DD-r2SCAN gives In on Si's site next to Zn on Si's site in diamond cubic Si (space group Fd-3m) (in its lowest form at each charge) a V_rel (q = -1, EF = VBM) of 13.1 Å3, a defect relaxation volume in charge state -1 at EF = E_CBM of 15.8 Å3, a ∂E^f/∂ε_biax, (001) plane, tensile ε > 0, q = -1, EF = VBM of -102 meV/%, a strain sensitivity of the defect formation energy under [110] uniaxial tensile stress, signed minimum over orientations (q = -1, Fermi level at VBM) of -103 meV/% and a maximum strain derivative of the defect formation energy over orientations, uniaxial tension along [110], charge state -1, Fermi level at the VBM of 7 meV/%.

r2SCAN+rVV10//rev-vdW-DF2 gives SiHI2 adsorbed at 13.4 Si nm⁻² precoverage on the Ni-terminated δ-Ni2Si(100) surface (axes b<a<c) (1.05 nm² cell) (remark: the same calculation in rev-vdW-DF2 missed its lab check on clean surfaces; the surface itself rearranges; an adsorbed state may be short-lived) an adsorption energy difference from the bare surface (positive if weaker) of 1.36 eV.